DD-PBE0 on HSE06 geometries predicts that P on Ga's site in zinc-blende GaAs (F-43m) (charge +1, spin 1/2, about C3v symmetry, nucleus: As with 1 P at 2.42 Å and 3 Ga at 2.50 Å, 3.96 Å from the atom with the most spin) has an eQV_zz/h at the ⁷⁵As nucleus of 147 MHz and a N↑ − N↓ in the atom's Voronoi cell of 0.081 electrons.